First-principles data

At the r²SCAN+rVV10 level, CF adsorbed on Ru(0001), with a full layer of H in fcc hollows (coverage 0.99 per nm², reacted: CHF (with H from the surface, on Ru)) (remark: not checked against measurements; other products may be lower) shows a reactive chemisorption energy, gas-phase reference (negative = exothermic) of -4.22 eV.